PET-OMAD-S (machine-learned potential) run on Mg2Pb2SnSe5 (I4/mmm, No. 139) (remark: without LO-TO splitting) finished: highest-frequency Γ mode without LO–TO splitting = 237 cm^-1
MACE-MPA-0 (machine-learned potential) run on BeMnO2 (I-42d, No. 122), in the unit cell of BeMgO2 finished: G_Hill = 32.44 GPa, Hill Young's modulus EH = 91.59 GPa, C11 = 233.3 GPa, C12 = 191.1 GPa, C13 = 162.0 GPa, C33 = 161.1 GPa
PBEsol run on K4Cu2PSb (Amm2, No. 38) (remark: without LO-TO splitting) finished: highest-frequency Γ mode without LO–TO splitting = 362 cm^-1
HSE06+D3(BJ) run on HfZrSe2Te2 (P-3m1), +0.5% biaxial strain in the (0001) plane finished: calculated minimum vertical band gap = 0.966 eV
r²SCAN run on Ge3Si3C8 (R3m, No. 160) finished: calculated E_gap = 0.62 eV
r²SCAN run on AgIn6Sn (P4/mmm, No. 123) finished: ΔEf = 0.06 eV atom⁻¹
HSE06 run on BS (boron monosulfide) (P63/mmc, No. 194) finished: DOS near EF (about ±0.2 eV) = 0.148 states/eV per atom
PBEsol run on V3NbFe2 (P4/mmm, No. 123) finished: DOS near EF (about ±0.2 eV) = 1.283 states/eV per atom, electron spin polarization in an energy window around EF = 33.40 %, G_Hill = 36.73 GPa, Hill Young's modulus EH = 104.1 GPa, C11 = 248.8 GPa, C12 = 193.0 GPa
r²SCAN run on Ba4Zr3O10 (I4/mmm, No. 139), at 4 gigapascals finished: calculated E_gap = 3.77 eV
PBEsol run on Mn3Pt5 (P4/mmm) (remark: not the ground state) finished: net spin moment = 1.49 Bohr magnetons per atom
SevenNet-0+D3(BJ) (machine-learned potential) run on Li5HCl4 (I4/mmm, No. 139), uniaxial [110] strain of +2%, laterally clamped finished: ΔE vs. the undeformed cell = 1.276 meV atom⁻¹, longitudinal stress in uniaxial tension (+) or compression (−) = 1.330 GPa
PBEsol run on Mg2Pd6B (Fm-3m, No. 225), ε_[110] = +3%, uniaxial finished: mean atomic volume = 14.4 Å³/atom
PET-OMat-S (machine-learned potential) run on Pb3Cd2Te5 (R-3m, No. 166) (remark: without LO-TO splitting) finished: highest-frequency Γ mode without LO–TO splitting = 118 cm^-1
PBEsol run on Rh5Al3 (Cmmm, No. 65), -1% biaxial strain parallel to (010) finished: mean atomic volume = 13.3 Å³/atom
r²SCAN run on Sr2Ca2Bi2Se (I4/mmm), at 1 GPa finished: threshold energy for strong absorption (10 per micrometer) = 1.639 eV, 589 nm reflectivity = 36.58 %, refractive index at 589 nm = 3.764, extinction coefficient at 589 nm = 1.021, refractive index at 193 nm = 0.959, extinction coefficient at 193 nm = 1.525
rev-vdW-DF2 run on VSn2TaTe7Se (Pm, No. 6), at 8 gigapascals finished: calculated E_gap = 0.00 eV